1. Hf2Mn3Ge (R-3m): hybrid DFT (HSE06) density of states within about 0.4 eV of the Fermi level 0.550 states/eV per atom, spin polarisation near the Fermi level -33.60 %, largest spin moment on one atom 3.271 μB
2. Ti₂ZnN MAX phase, Hf dopant on a Ti site (HfTi), sublattice concentration 1/16: DFT-PBEsol density of states within about 0.4 eV of the Fermi level 0.537 states/eV per atom
3. intermetallic CoInSn (P4/mbm): DFT (LDA) density of states within about 0.4 eV of the Fermi level 0.695 states/eV per atom
4. intermetallic LaAg₉Zn₃ (P-1), neutral Zn vacancy (VZn) (next to 10 Ag), supercell of 26 atoms: DFT-PBEsol density of states within about 0.4 eV of the Fermi level 0.394 states/eV per atom